We ran r²SCAN on rhombohedral CaF$_6$Sb (space group R$\bar{3}$) and found that its ΔE$_f$ is -3.0 eV/atom. We ran r²SCAN+D3(BJ) on Rh2Cu5 (space group C2/c) and found that its ΔE$_f$ is 0.1 eV/atom. When tetragonal MoSiV$_2$ (space group P4$_2$/mmc) is calculated with vdW-DF3-opt2 (remark: doubtful: it includes the strain energy of another functional's geometry), the ΔE$_f$ is -0.4 eV/atom. We ran r²SCAN on hexagonal AlC$_2$HfNb$_2$ (space group P6$_3$/mmc) and found that its ΔE$_f$ is -0.8 eV/atom. When BiSnO2Br (space group Fmm2) is calculated with HSE, the ΔE$_f$ is -1.2 eV/atom. We ran HSE on tetragonal As$_2$Pd$_4$Sc (space group P4$_2$/mnm) (remark: doubtful: it includes the strain energy of another functional's geometry) and found that its ΔE$_f$ is -0.8 eV/atom. When orthorhombic BaInP (space group Pnma) is calculated with GGA-PBEsol, the ΔE$_f$ is -0.8 eV/atom. We ran PBEsol+D3(BJ) on monoclinic BIn$_3$NP$_3$ (space group Cm) (remark: doubtful: it includes the strain energy of another functional's geometry) and found that its ΔE$_f$ is -0.1 eV/atom. We ran r²SCAN on monoclinic Br$_4$I$_2$Rb$_2$Ti (space group C2/m) and found that its ΔE$_f$ is -1.7 eV/atom. When monoclinic AlC$_3$Ga$_2$Mn$_3$Sc$_6$ (space group C2/m) is calculated with r²SCAN, the ΔE$_f$ is -0.5 eV/atom. We ran r²SCAN on cubic Cl$_3$FrTl (space group Fm$\bar{3}$m) and found that its ΔE$_f$ is -1.6 eV/atom. We ran PET-OMat-S (machine-learned potential) on orthorhombic Al$_3$MoTi$_2$ (space group Cmmm) and found that its ΔE$_f$ is -0.3 eV/atom. When tetragonal CoTi$_4$ (space group I4/m) is calculated with r²SCAN, the ΔE$_f$ is -0.1 eV/atom. When rhombohedral Al$_3$GaPSb$_3$ (space group R3m) is calculated with HSE (remark: doubtful: it includes the strain energy of another functional's geometry), the ΔE$_f$ is -0.3 eV/atom. When Ir2AlGaO8 (space group Imm2) is calculated with TM (remark: doubtful: it includes the strain energy of another functional's geometry), the ΔE$_f$ is -1.5 eV/atom. When tetragonal HfO$_6$Sr$_2$Ti (space group I4/m) is calculated with WC (remark: doubtful: it includes the strain energy of another functional's geometry), the ΔE$_f$ is -3.4 eV/atom. We ran PET-OMAD-S (machine-learned potential) on cubic CaSnSr (space group F$\bar{4}$3m) and found that its ΔE$_f$ is -0.6 eV/atom. When rhombohedral GeO$_6$SnZn$_2$ (space group R3) is calculated with r²SCAN, the ΔE$_f$ is -1.7 eV/atom. When tetragonal HfMoNiTi (space group P4mm) is calculated with optPBE-vdW (remark: doubtful: it includes the strain energy of another functional's geometry), the ΔE$_f$ is -0.3 eV/atom. We ran r²SCAN on orthorhombic Au$_3$Ba$_8$Cu$_3$Zn$_2$ (space group Fmm2) and found that its ΔE$_f$ is -0.3 eV/atom. We ran MS-PBEl on monoclinic Cr$_2$ScW$_3$ (space group Cm) (remark: doubtful: it includes the strain energy of another functional's geometry) and found that its ΔE$_f$ is 0.2 eV/atom. When hexagonal Sc$_6$SiSn$_2$ (space group P$\bar{6}$2m) is calculated with SOGGA (remark: doubtful: it includes the strain energy of another functional's geometry), the ΔE$_f$ is -0.7 eV/atom. We ran r²SCAN+D3(BJ) on HfZrS2Te2 (space group C2/m) and found that its ΔE$_f$ is -1.4 eV/atom. We ran r²SCAN+rVV10 on Ti4CoGe3 (space group I4/mcm) (remark: doubtful: it includes the strain energy of another functional's geometry) and found that its ΔE$_f$ is -0.6 eV/atom. When tetragonal Al$_4$AuCuSc$_6$ (space group I4/mmm) is calculated with r²SCAN, the ΔE$_f$ is -0.5 eV/atom. We ran MACE-MPA-0 (machine-learned potential) on VSnSe4 (space group C2/m) (remark: doubtful: it includes the strain energy of another functional's geometry) and found that its ΔE$_f$ is -0.5 eV/atom. When a two-dimensional structure of monoclinic Cl$_3$LiZn (space group C2/m) (1-layer-thick film) is calculated with vdW-DF-cx, the ΔE$_f$ is -1.5 eV/atom. We ran GGA-PBEsol on monoclinic CuIrS$_2$ (space group C2/m) and found that its ΔE$_f$ is -0.3 eV/atom. We ran rMS-RPBEl on rhombohedral Ga$_7$N$_3$Sb$_4$ (space group R3) (remark: doubtful: it includes the strain energy of another functional's geometry) and found that its ΔE$_f$ is 0.1 eV/atom. When PdNi5 (space group P-6m2) is calculated with vdW-DF-C09 (remark: doubtful: it includes the strain energy of another functional's geometry), the ΔE$_f$ is 0.1 eV/atom. When a two-dimensional structure of hexagonal In$_2$SSe (space group P6$_3$mc) (1-layer-thick film) is calculated with r²SCAN+D3(BJ), the ΔE$_f$ is -0.7 eV/atom. When tetragonal MgTiZr$_2$ (space group P4/mmm) is calculated with SOGGA (remark: doubtful: it includes the strain energy of another functional's geometry), the ΔE$_f$ is 0.0 eV/atom.